Calculated properties

Calculations on orthorhombic Ti3Y2O9 [Pnma, orthorhombic] with r2SCAN yield an atomic volume of 11.7 Å^3/atom.